{"formula": "ordered HgS0.25Se0.25Te0.5", "sg": "I-4, No. 82", "xc": "MACE-MPA-0 (machine-learned potential)", "C44 [GPa]": 19.37, "Poisson's ratio (Voigt–Reuss–Hill average)": 0.341, "v_L (polycrystal) [km/s]": 2.725, "transverse elastic wave velocity in the polycrystal [km/s]": 1.339, "θ_D^el [K]": 139.6}